Calculated properties

According to SevenNet-l3i5+D3(BJ) (machine-learned potential), Sr4O3F2 in C2/m has a bulk elastic modulus of 64 GPa. According to PBEsol, LaCO3F in P-62m has a volume of 12.2 Å³/atom. According to SG4, neutral antisite P on the Pd sublattice in tetragonal SrPd₂GeP in I4mm (simulation box of 25 atoms) has a DOS within ~0.4 eV of EF of 0.412 states/eV per atom. According to HSE06, CuAlO2 in Cmcm has a calculated energy gap of 3.50 eV. According to r²SCAN+D3(BJ)-ATM, a (100) slab of tetragonal FrLiMgTe₂ in I4̄m2 (13.9 Å slab) has a calculated energy gap of 2.25 eV. At the LAK level, a neutral Ta vacancy (site 2 of 3) in monoclinic Ta₅Ru₆Pt in C2/m (24-atom supercell, elemental reference states) (remark: doubtful: it includes the strain energy of another functional's geometry) shows a formation energy of 2.67 eV. According to AM05, Ta replacing vanadium in cubic VRh₃ in Pm3̄m (substituted fraction x = 1/8) has a DOS within ~0.4 eV of EF of 0.742 states/eV per atom. According to r²SCAN, Mn substituting for Co in Co2FeAl in Fm-3m (1 in 16) has a unit-cell edge length a of 5.687 Å, a mean distance between the dopant and its 8 nearest neighbours of 2.523 Å and a volume change per atom of 1.499 %.